Computed values

| Crystal | Space group | Method | Result |
|---|---|---|---|
| monoclinic Ir3Ba2O10 | C2/m, No. 12 | r²SCAN | calculated density 8.59 g/cm^3; formation energy ΔE_cp relative to the most competing phases 28 meV atom⁻¹; E_coh per atom 5.08 eV per atom; density of states at the Fermi level 0.17 per eV per atom |
| cubic HfSb | P2_13, No. 198 | r2SCAN+rVV10 | calculated density 11.42 g/cm^3; E_coh per atom 5.39 eV per atom; density of states at the Fermi level 0.39 per eV per atom |
| double perovskite WZnSr2O6 | P2_1/c, No. 14 | r²SCAN | calculated density 6.92 g/cm^3; formation energy ΔE_cp relative to the most competing phases -5 meV atom⁻¹; E_coh per atom 5.72 eV per atom |
| triclinic MoSn11Sr4O16 | P1, No. 1 | r²SCAN | calculated density 5.60 g/cm^3; formation energy ΔE_cp relative to the most competing phases 187 meV atom⁻¹; E_coh per atom 4.70 eV per atom |
| cubic SnHf | P2_13, No. 198 | r2SCAN+rVV10 | calculated density 11.12 g/cm^3; formation energy ΔE_cp relative to the most competing phases 103 meV atom⁻¹; E_coh per atom 5.42 eV per atom; density of states at the Fermi level 0.85 per eV per atom |
| tetragonal AgBa4 | P4/nbm, No. 125 | r²SCAN | calculated density 4.03 g/cm^3; E_coh per atom 2.25 eV per atom; density of states at the Fermi level 1.20 per eV per atom |
| orthorhombic Ag3PS4 | Pmn2_1, No. 31 | r2SCAN+rVV10 | calculated density 4.80 g/cm^3; formation energy ΔE_cp relative to the most competing phases -16 meV atom⁻¹; E_coh per atom 3.42 eV per atom |
| rhombohedral ZrCl | R-3m, No. 166 | r2SCAN+rVV10 | calculated density 4.66 g/cm^3; formation energy ΔE_cp relative to the most competing phases -57 meV atom⁻¹; E_coh per atom 5.23 eV per atom; density of states at the Fermi level 0.23 per eV per atom |
| rhombohedral Zr2CN | R-3m, No. 166 | r²SCAN | calculated density 6.88 g/cm^3; formation energy ΔE_cp relative to the most competing phases 7 meV atom⁻¹; E_coh per atom 7.46 eV per atom; density of states at the Fermi level 0.25 per eV per atom |
| orthorhombic Hf2PrF11 | Ibam, No. 72 | r²SCAN | calculated density 5.50 g/cm^3; formation energy ΔE_cp relative to the most competing phases 9 meV atom⁻¹ |
| Zr3Ir5Be2 | P4/mbm | r²SCAN | calculated density 13.91 g/cm^3; formation energy ΔE_cp relative to the most competing phases -144 meV atom⁻¹; E_coh per atom 7.00 eV per atom; density of states at the Fermi level 0.25 per eV per atom |
| trigonal RuIn36Te18Se17 | P3m1, No. 156 | r2SCAN+rVV10 | calculated density 5.76 g/cm^3; formation energy ΔE_cp relative to the most competing phases 63 meV atom⁻¹; E_coh per atom 3.15 eV per atom; density of states at the Fermi level 0.11 per eV per atom |
| Ba4Ga2O7 | P21/c | r²SCAN | calculated density 5.85 g/cm^3; formation energy ΔE_cp relative to the most competing phases -41 meV atom⁻¹; E_coh per atom 5.25 eV per atom |
| cubic Sn7Ti8HgF48 | Fm-3m, No. 225 | PBE0 | calculated density 3.12 g/cm^3; formation energy ΔE_cp relative to the most competing phases 27 meV atom⁻¹ |
| tetragonal Ga2Cr | I4/mmm, No. 139 | r²SCAN | calculated density 6.74 g/cm^3; E_coh per atom 3.02 eV per atom |
| BaPd2Sb2 | I4/mmm | r²SCAN | calculated density 7.89 g/cm^3; formation energy ΔE_cp relative to the most competing phases 8 meV atom⁻¹; E_coh per atom 3.92 eV per atom; density of states at the Fermi level 0.39 per eV per atom |
| trigonal Ti5Na4O12 | - | r2SCAN+rVV10 | calculated density 3.76 g/cm^3; formation energy ΔE_cp relative to the most competing phases -20 meV atom⁻¹; E_coh per atom 6.04 eV per atom |
| orthorhombic NbTi7O16 | Immm, No. 71 | r2SCANh | calculated density 4.51 g/cm^3; formation energy ΔE_cp relative to the most competing phases 20 meV atom⁻¹ |
| rhombohedral SnSbTe3 | R-3, No. 148 | r2SCAN+rVV10 | calculated density 5.99 g/cm^3; formation energy ΔE_cp relative to the most competing phases 58 meV atom⁻¹; E_coh per atom 2.88 eV per atom |
| CrRh5 | Cmmm | OFR2 | calculated density 11.87 g/cm^3; density of states at the Fermi level 1.01 per eV per atom |
| monoclinic NbGaCa4O8 | P2_1/c, No. 14 | r²SCAN | calculated density 4.00 g/cm^3; formation energy ΔE_cp relative to the most competing phases 17 meV atom⁻¹; E_coh per atom 5.91 eV per atom |
| tetragonal TaTiCrO6 | P4_2nm, No. 102 | r2SCAN+U | calculated density 6.48 g/cm^3; formation energy ΔE_cp relative to the most competing phases -1 meV atom⁻¹ |
| monoclinic TeOF2 | P2_1, No. 4 | r2SCAN+rVV10 | calculated density 5.16 g/cm^3; formation energy ΔE_cp relative to the most competing phases -6 meV atom⁻¹; E_coh per atom 3.65 eV per atom |
| rhombohedral V15MnSi8O56 | R3, No. 146 | r²SCAN | calculated density 3.00 g/cm^3; formation energy ΔE_cp relative to the most competing phases 78 meV atom⁻¹; E_coh per atom 5.90 eV per atom |
| BaIn2O4 | P6322 | r²SCAN | calculated density 5.30 g/cm^3; formation energy ΔE_cp relative to the most competing phases 223 meV atom⁻¹; E_coh per atom 4.55 eV per atom |
| beta-Ni4Mo | - | r²SCAN | calculated density 9.72 g/cm^3; formation energy ΔE_cp relative to the most competing phases 6 meV atom⁻¹; E_coh per atom 4.87 eV per atom; density of states at the Fermi level 1.06 per eV per atom |
| hexagonal Pd6SrSb4 | P-6m2, No. 187 | r²SCAN | calculated density 9.20 g/cm^3; formation energy ΔE_cp relative to the most competing phases 39 meV atom⁻¹; E_coh per atom 3.91 eV per atom; density of states at the Fermi level 0.40 per eV per atom |
| Sc3GaO6 | P1 | r²SCAN | calculated density 4.38 g/cm^3; formation energy ΔE_cp relative to the most competing phases 34 meV atom⁻¹; E_coh per atom 6.58 eV per atom |
| hexagonal CdNiLa | P-62m, No. 189 | r²SCAN | calculated density 7.79 g/cm^3; formation energy ΔE_cp relative to the most competing phases 35 meV atom⁻¹; E_coh per atom 3.54 eV per atom; density of states at the Fermi level 0.75 per eV per atom |
| orthorhombic W4LiNaO12 | Amm2, No. 38 | r²SCAN | calculated density 7.17 g/cm^3; formation energy ΔE_cp relative to the most competing phases 14 meV atom⁻¹; E_coh per atom 6.14 eV per atom; density of states at the Fermi level 0.15 per eV per atom |
| cubic Al7Cu16Er6 | Fm-3m, No. 225 | r²SCAN | calculated density 8.14 g/cm^3; formation energy ΔE_cp relative to the most competing phases -10 meV atom⁻¹; density of states at the Fermi level 0.45 per eV per atom |
| tetragonal InCu3Te4 | I-42m, No. 121 | r2SCAN+rVV10 | calculated density 6.27 g/cm^3; formation energy ΔE_cp relative to the most competing phases 7 meV atom⁻¹; E_coh per atom 3.31 eV per atom; density of states at the Fermi level 0.60 per eV per atom |